Computed values

Within r2SCAN+rVV10, trigonal LaRhTeO6 [No. 163] is found to have a lattice thermal conductivity in its best direction at 300 K by the Boltzmann equation in r2SCAN of 8.32 W/(m K).
trirutile MgSb2O6 was studied in Boltzmann equation in r2SCAN, where its share of the lattice thermal conductivity that is tunnelling between modes at 300 K by the Boltzmann equation in r2SCAN equals 1.03 %, its ratio of the best direction's lattice thermal conductivity to the worst's at 300 K by the Boltzmann equation in r2SCAN equals 1.20, its lattice thermal conductivity in its worst direction at 300 K by the Boltzmann equation in r2SCAN equals 27.51 W/(m K), its mean width of the phonons, as a share of their frequency, at 300 K by the Boltzmann equation in r2SCAN equals 0.71 %, its mean lattice thermal conductivity at 300 K by the Boltzmann equation in r2SCAN equals 29.35 W/(m K) and its mean lattice thermal conductivity in r2SCAN at 300 K in grains of 50 nm equals 10.5 W/(m K).